Calculated properties

Task: estimate the GGA-PBEsol result for Nb2CuC in P63/mmc.
Answer: crystallographic density Dx 7.93 g/cc, decomposition energy (negative if stable) 178 meV per atom and DOS at the Fermi level 0.74 per eV per atom

Q: What does r2SCAN+rVV10 give for LiSnBi3 in R-3m?
A: The crystallographic density Dx is 8.16 g/cc, the decomposition energy (negative if stable) is 57 meV per atom, the cohesive energy (E_coh) is 2.66 eV/atom and the DOS at the Fermi level is 0.069 per eV per atom.

Task: estimate the r²SCAN result for Cr2PrSi2C in #123.
Answer: crystallographic density Dx 5.89 g/cc, decomposition energy (negative if stable) 32 meV per atom and DOS at the Fermi level 0.42 per eV per atom

Q: What does r²SCAN give for Pd5BH4 in #87?
A: The crystallographic density Dx is 9.76 g/cc, the decomposition energy (negative if stable) is 69 meV per atom, the cohesive energy (E_coh) is 3.68 eV/atom and the DOS at the Fermi level is 0.20 per eV per atom.

Q: What does r2SCAN+U give for Cu2LaO4 in #15?
A: The crystallographic density Dx is 6.49 g/cc and the decomposition energy (negative if stable) is -21 meV per atom.

Task: estimate the r2SCAN+rVV10 result for technetium triiodide in #59.
Answer: crystallographic density Dx 5.83 g/cc, decomposition energy (negative if stable) 33 meV per atom and cohesive energy (E_coh) 2.92 eV/atom

Task: estimate the r2SCAN+rVV10 result for HfCa2N2 in #166.
Answer: crystallographic density Dx 5.65 g/cc, cohesive energy (E_coh) 5.57 eV/atom and DOS at the Fermi level 0.314 per eV per atom

Task: estimate the r²SCAN result for Zn2CaSi2 in #139.
Answer: crystallographic density Dx 4.22 g/cc, decomposition energy (negative if stable) 10 meV per atom, cohesive energy (E_coh) 3.21 eV/atom and DOS at the Fermi level 0.15 per eV per atom

Task: estimate the optB86b-vdW result for Rb4O in #55.
Answer: crystallographic density Dx 2.36 g/cc, decomposition energy (negative if stable) 15 meV per atom and DOS at the Fermi level 0.39 per eV per atom

Q: What does r²SCAN give for Sc2GeTe3Se in R3m?
A: The crystallographic density Dx is 5.17 g/cc and the cohesive energy (E_coh) is 4.12 eV/atom.

Q: What does r2SCAN+U give for MoO(SO4) in P4/n?
A: The crystallographic density Dx is 4.27 g/cc and the decomposition energy (negative if stable) is -75 meV per atom.

Task: estimate the r2SCAN+rVV10 result for AlCdHgCuTe4 in #82.
Answer: crystallographic density Dx 6.20 g/cc, decomposition energy (negative if stable) 11 meV per atom and cohesive energy (E_coh) 2.85 eV/atom